DFT results

[r2SCAN] NiCuGa in Cm: mean Bader basin volume V_Bader of Ni = 12.0 Å^3, mean Bader basin volume V_Bader of Cu = 11.5 Å^3, mean Bader basin volume V_Bader of Ga = 12.1 Å^3
[r2SCAN] Ag2MgSiS4 in I-4: mean Bader basin volume V_Bader of Ag = 22.1 Å^3, mean Bader basin volume V_Bader of Mg = 6.3 Å^3, mean Bader basin volume V_Bader of Si = 5.8 Å^3, mean Bader basin volume V_Bader of S = 29.2 Å^3
[r2SCAN] Fe3Co4Ge2 in P-3m1: mean Bader basin volume V_Bader of Fe = 10.7 Å^3, mean Bader basin volume V_Bader of Co = 11.3 Å^3, mean Bader basin volume V_Bader of Ge = 13.6 Å^3
[r²SCAN+rVV10] Ba2SnBi4 in I4/mmm: mean Bader basin volume V_Bader of Ba = 28.5 Å^3, mean Bader basin volume V_Bader of Sn = 32.2 Å^3, mean Bader basin volume V_Bader of Bi = 41.2 Å^3